{"formula": "CsPt(0 1 0) surface", "sg": "Cmcm, #63", "xc": "PBE", "γ_surf [J/m^2]": 0.11}